Calculated properties

Task: estimate the hybrid DFT (HSE06) result for orthorhombic NiPtGeSi (space group Pmm2, orthorhombic).
Answer: formation enthalpy -0.42 eV/atom

Q: What does rVV10 give for Zn2HgTe3 (space group I212121) (remark: doubtful: it includes the strain energy of another functional's geometry)?
A: The formation enthalpy is -0.18 eV/atom.

Q: What does r2SCAN+rVV10 give for Li2SnF6 (space group P-31m)?
A: The formation enthalpy is -3.03 eV/atom.

Task: estimate the DFT (LDA) result for tetragonal Rb2TeO2F4 (space group I4/m, tetragonal).
Answer: formation enthalpy -2.32 eV/atom

Task: estimate the DFT (LDA) result for ZrTaNb2N4 (space group P4mm) (remark: doubtful: it includes the strain energy of another functional's geometry).
Answer: formation enthalpy -1.80 eV/atom

Task: estimate the DFT (PBEsol) result for tetragonal Au2BaBAs (space group I4mm, tetragonal).
Answer: formation enthalpy -0.23 eV/atom

Task: estimate the r2SCAN+SOC result for ScIrZn2 (space group I4/mmm).
Answer: formation enthalpy -0.59 eV/atom

Q: What does DFT (PBEsol) give for CdHgZn6Se8 (space group P3m1)?
A: The formation enthalpy is -0.58 eV/atom.

Experiment gives HgF2 (Fm-3m) a formation enthalpy of -405 kJ/mol (298 K).
Task: estimate the TM result for orthorhombic mercuric fluoride (space group Pnma, orthorhombic).
Answer: formation enthalpy -1.58 eV/atom

Q: What does PET-MAD-S 1.6 (machine-learned potential) give for rhombohedral zinc germanium nitride (space group R3m, rhombohedral)?
A: The formation enthalpy is -0.19 eV/atom.

Task: estimate the DFT (PBEsol) result for tetragonal TaZr4ScSi4 (space group P4/m, tetragonal).
Answer: formation enthalpy -0.90 eV/atom

Q: What does r2SCAN+SOC give for rhombohedral In2GaNaF6 (space group R-3m, rhombohedral)?
A: The formation enthalpy is -2.50 eV/atom.

Q: What does LAK give for cubic Li6OTe2 (space group Fm-3m, cubic) (remark: doubtful: the cell isn't fully relaxed)?
A: The formation enthalpy is -1.33 eV/atom.

Q: What does r2SCAN+SOC give for tetragonal Ga4Mg2Ca (space group I4/mmm, tetragonal)?
A: The formation enthalpy is -0.26 eV/atom.

Q: What does hybrid DFT (HSE06) give for cubic Pb3BaF8 (space group Pm-3m, cubic)?
A: The formation enthalpy is -2.80 eV/atom.

Task: estimate the DFT (PBEsol) result for OsCuAl (space group P4/nmm).
Answer: formation enthalpy -0.19 eV/atom

Task: estimate the DFT (PBEsol) result for orthorhombic GaIn5P6 (space group C222, orthorhombic).
Answer: formation enthalpy -0.23 eV/atom

Q: What does RPA@r2SCAN give for orthorhombic Ru2NbTa (space group Imma, orthorhombic)?
A: The formation enthalpy is -0.31 eV/atom.

Q: What does PET-OMAD-S (machine-learned potential) give for Y2RhAgAl4 (space group Amm2)?
A: The formation enthalpy is -0.63 eV/atom.

Task: estimate the r2SCAN+rVV10 result for cubic SnInRhRu (space group F-43m, cubic).
Answer: formation enthalpy -0.27 eV/atom

Task: estimate the hybrid DFT (HSE06) result for orthorhombic WNb2TiP4 (space group Pmm2, orthorhombic).
Answer: formation enthalpy -1.01 eV/atom

Task: estimate the DFT (r2SCAN) result for trigonal Tl2CsI3 (space group P-3m1, trigonal).
Answer: formation enthalpy -1.21 eV/atom

Task: estimate the DFT (r2SCAN) result for Y2OSeF2 (space group R-3m).
Answer: formation enthalpy -3.72 eV/atom

Task: estimate the DFT (PBEsol) result for cubic NdMg3 (space group Fm-3m, cubic).
Answer: formation enthalpy -0.08 eV/atom

Task: estimate the DFT (PBEsol) result for orthorhombic Pd3Zn6IrRu2 (space group Cmmm, orthorhombic).
Answer: formation enthalpy -0.26 eV/atom

Q: What does AM05 give for rhombohedral MgCd4SeTe4 (space group R3m, rhombohedral) (remark: doubtful: it includes the strain energy of another functional's geometry)?
A: The formation enthalpy is -0.47 eV/atom.

Q: What does DFT (r2SCAN) give for orthorhombic GaBaSi (space group Pmmm, orthorhombic)?
A: The formation enthalpy is -0.56 eV/atom.

Task: estimate the MACE-MPA-0 (machine-learned potential) result for Ba2SnPbO6 (space group R3).
Answer: formation enthalpy -2.04 eV/atom

Task: estimate the DFT (r2SCAN) result for tetragonal MgBaAsBr (space group P4/nmm, tetragonal).
Answer: formation enthalpy -1.58 eV/atom

Task: estimate the DFT (PBEsol) result for tetragonal SnInAgSe4 (space group I-4, tetragonal).
Answer: formation enthalpy -0.35 eV/atom

Task: estimate the DFT (PBEsol) result for tetragonal YSbO4 (space group I41/amd, tetragonal).
Answer: formation enthalpy -2.28 eV/atom

Task: estimate the hybrid DFT (HSE06) result for triclinic InPOTeSe2 (space group P1, triclinic).
Answer: formation enthalpy -0.64 eV/atom